DFT results

r²SCAN predicts that hexagonal LaTiB$_{4}$ (P6/mmm) has a distance between nearest boron atoms of 1.80 Å, a shortest Ti–B distance of 2.39 Å and a shortest La–B distance of 2.93 Å. r2SCAN+rVV10 predicts that rhombohedral Pb$_{2}$SeS (R$\bar{3}$m) has a shortest Pb–S distance of 2.98 Å and a shortest Pb–Se distance of 3.06 Å.